gas-phase reaction AlMe(NH2)2 → AlMe(NH2) + NH2 by PBE0-D3(BJ) -> Al-N internuclear distance to the outgoing ligand in the undissociated reactant 1.774 Å, total Wiberg-Mayer bond order to the leaving ligand 0.91, k_rel (relaxed force constant) of the bond undergoing dissociation 381 N/m, Bader fragment charge of the leaving ligand before dissociation -0.82 e, De to unrelaxed fragments 448 kJ/mol
gas-phase ion-pair formation e⁻ + SnCl4(SMe2) → SnCl3(SMe2)⁺ + Cl⁻ + e⁻ by B2GP-PLYP-D3(BJ)//ωB97X-D3(BJ) (remark: not checked against measurements) -> thermochemical reaction threshold ΔE(0 K) 6.53 eV
amorphous Al2O3 surface bearing 7.2 OH groups per nm², reaction O-H* + Ti(NMe2)4 → O-Ti(NMe2)3* + HNMe2 (Ti(NMe2)4 = tetrakis(dimethylamido)titanium), 1.11 nm² cell by r2SCAN+rVV10 (remark: one patch of a glass that a learned potential made; other bonds change too; the slab has a lower form) -> dTS(H–N) of the bond formed in the reaction 1.66 Å, dTS(Ti–O) of the bond formed in the reaction 2.34 Å, dTS(O–H) of the bond cleaved in the reaction 1.01 Å, dTS(Ti–N) of the bond cleaved in the reaction 1.98 Å, lower bound on the imaginary frequency of the transition state 208 1/cm, zero-point correction to the TS energy referenced to the separated reactants 0.09 eV
amorphous InGaZnO4 (cooled at 270 K/ps), Zn atom (bonded to 4 O; 3.25 Å from the defect) at an O vacancy (charge +2; the missing O was bonded to 3 In and 1 Zn; nearest metals In at 1.8 Å, Zn at 2.2 Å, In at 2.4 Å, In at 2.6 Å and Zn at 3.3 Å) by HSE06 on r2SCAN geometries (remark: such values missed their lab check; a learned potential made the glass; includes a lasting rearrangement of the glass) -> QCC C_Q for Zn-67 21.7 MHz
beta-gallium oxide, Sb-on-Ga substitution, octahedral Ga site, neutral, averaged over directions by r2SCAN + T-matrix and Boltzmann transport (remark: this method missed its lab check) -> critical defect concentration for a 10% drop in κL at 300 K 2.1e+19 cm⁻³, critical defect concentration for a 50% drop in κL at 300 K 3.7e+20 cm⁻³
adsorbate-free Mo (110) facet, surface Mo atom (bonded to H and 10 Mo, and to Si of the adsorbate; level with the adsorbate-free surface's top heavy atom; one of 2 alike) beside the adsorbed product of the step SiH3(NiPr2) → SiH3* + NiPr2*, coverage 0.89 per nm² by RPBE ΔSCF on r2SCAN+rVV10 geometries (remark: its lab check passed, but had no case like this; the product may have lower forms) -> Mo 3d5/2 XPS peak position on a Fermi-referenced binding-energy scale calibrated with one measured line 227.64 eV, binding energy offset of the molybdenum 3d5/2 photoemission peak from the substrate's own peak -0.26 eV
a free-standing (110) film of 6 cation layers cut from tetragonal (P42/nmc) HfO2, indexed on a 3.6 × 3.6 × 5.2 Å cell, at +3% biaxial strain, bare, held to its symmetry by r2SCAN on r2SCAN+rVV10 geometries (remark: not checked against measurements) -> relative energy of the identically strained bulk counterpart (unstrained monoclinic P21/c bulk taken as zero) 207.4 meV per cation
amorphous SiO2 with 4.1 OH per nm², band of the symmetric Si-Cl stretch of Cl bonded to Si (mixed with the skeletal bend at SiH bonded to two Cl and O; one mode per cell) at the reacting site after the step O-H* + SiHCl3 → O-SiHCl2* + HCl, 1.5 nm² cell by GGA-PBEsol (remark: not checked against measurements; one small patch, and a learned potential made the glass; the product may have lower forms; less sure, as it couples to atoms that were held) -> IR intensity per cell from the dynamic dipole normal to the surface 0.0 km/mol